BaCdP₂O₇ (barium cadmium pyrophosphate) in P1̄, N atom occupying an O lattice site (site 2 of 7), sublattice concentration 1/28
functional: DFT-HSE06
lattice constant a: 5.701 Å
lattice constant b: 7.126 Å
lattice constant c: 7.716 Å
mean distance from the doped site to its nearest neighbour: 1.642 Å
change in volume per atom: 0.985 %

Ga₇P₂As₃Sb₂ in R3m
functional: DFT-r2SCAN
lattice constant a: 4.060 Å
lattice constant c: 69.72 Å